Calculated properties

crystal	case	functional	remark	result
Al2O3 on Si(001)	O vacancy (charge +2; 3.8 Å into the amorphous Al2O3 from the interface; nearest its centre are Al at 2.0 Å, O at 2.0 Å and O at 2.4 Å) in a stack	PBEsol on HSE06 geometries	atoms' shifts narrowly missed their lab check; one small model of the interface; includes a wider rearrangement of the stack; an unsure alignment	initial-state Al 2p binding-energy shift caused by the defect (one atom 2.8 Å from the defect's centre, the lower in value of 2 sorts there) 1.08 eV; initial-state Al 2p binding-energy shift caused by the defect (one atom 2.8 Å from the defect's centre, the higher in value of 2 sorts there) 1.66 eV; initial-state O 1s binding-energy shift caused by the defect (one atom 2.9 Å from the defect's centre) 0.54 eV; initial-state O 1s binding-energy shift caused by the defect (one atom 3.0 Å from the defect's centre, the lower in value of 2 sorts there) 0.74 eV; initial-state O 1s binding-energy shift caused by the defect (one atom 3.0 Å from the defect's centre, the higher in value of 2 sorts there) 1.57 eV; initial-state Al 2p binding-energy shift caused by the defect (one atom 3.1 Å from the defect's centre, the lower in value of 2 sorts there) 0.41 eV
bilayer of a-ZrO$_{2}$ on top of a-Al$_{2}$O$_{3}$	O vacancy (charge +2; 4.2 Å into the amorphous Al2O3 from the interface; nearest its centre are Al at 1.6 Å, O at 1.8 Å and Al at 1.9 Å) in a stack	PBEsol on HSE06 geometries	atoms' shifts narrowly missed their lab check; one small model of the interface; includes a wider rearrangement of the stack	initial-state Al 2p binding-energy shift caused by the defect (one atom 3.2 Å from the defect's centre) 0.21 eV; initial-state O 1s binding-energy shift caused by the defect (one atom 3.2 Å from the defect's centre) 0.06 eV; initial-state O 1s binding-energy shift caused by the defect (one atom 3.4 Å from the defect's centre, the lower in value of 2 sorts there) -0.26 eV; initial-state O 1s binding-energy shift caused by the defect (one atom 3.4 Å from the defect's centre, the higher in value of 2 sorts there) 0.65 eV; initial-state Al 2p binding-energy shift caused by the defect (one atom 3.5 Å from the defect's centre) 0.88 eV
bilayer of a-Al$_{2}$O$_{3}$ on top of a-SiO$_{2}$	O vacancy (charge 0; 0.5 Å into the amorphous Al2O3 from the interface; nearest its centre are Al at 1.4 Å, Al at 1.5 Å and O at 2.1 Å) in a stack	PBEsol on HSE06 geometries	atoms' shifts narrowly missed their lab check; one small model of the interface	initial-state Al 2p binding-energy shift caused by the defect (one atom 3.3 Å from the defect's centre) -0.14 eV; initial-state O 1s binding-energy shift caused by the defect (one atom 3.3 Å from the defect's centre) 0.00 eV; initial-state O 1s binding-energy shift caused by the defect (one atom 3.4 Å from the defect's centre) -0.23 eV; initial-state Si 2p binding-energy shift caused by the defect (one atom 3.5 Å from the defect's centre) -0.29 eV; initial-state Al 2p binding-energy shift caused by the defect (one atom 3.5 Å from the defect's centre) -0.12 eV